Computed values

TaWO4 (space group Pmn21), (100) surface, 8.3 Å film
functional: LDA
calculated VBM–CBM gap: 0.0 eV

La6RhSn2 (space group P-62m, hexagonal)
functional: HSE06
calculated VBM–CBM gap: 0.0 eV

ScPdNi4 (space group F-43m, cubic), Zr on the Sc site (Zr_Sc), sublattice concentration 1/4
functional: HSE06
near-Fermi-level density of states (DOS, window half-width ≈ 0.4 eV): 0.644 states/eV per atom

LaCu2GaGe (space group I4mm, tetragonal)
functional: r2SCAN
cell parameter a: 4.244 Å
lattice parameter c: 10.11 Å

gadolinium disulfide (001) surface (space group P21/c, monoclinic), 11.6 Å thin film
functional: HSE06
maximum local spin moment: 7.014 μ_B

HfPd3, (0001) thin film, t ≈ 12 Å, outermost Pd atoms replaced with Ni
functional: PBEsol
electron work function: 4.8 eV

Au2SnSb2 (space group R-3m), (0001) surface, 8.0 Å film
functional: PBEsol
E_surf: 0.7 J m⁻²

Ti4InN2S (space group P-6m2), neutral S vacancy, 32-atom cell, from the pure elements
functional: r2SCAN
defect formation energy: 3.5 eV

IrNiCuAl (space group F-43m, cubic)
functional: PBEsol
average volume per atom: 12 Å³/atom

HfNbN2 (space group Pbcm), neutral N vacancy (next to 4 Hf and 2 Nb), 32-atom cell
functional: r2SCAN+SOC
near-Fermi-level density of states (DOS, window half-width ≈ 0.4 eV): 0.314 states/eV per atom

TaWGe (space group P-62m, hexagonal)
functional: PET-OMat-S (machine-learned potential)
B0: 222 GPa

Ta3NbC (110) surface (space group C2/m, monoclinic), 6.3 Å thin film
functional: HSE12s
remark: doubtful: it includes the strain energy of another functional's geometry
E_surf: 3.4 J m⁻²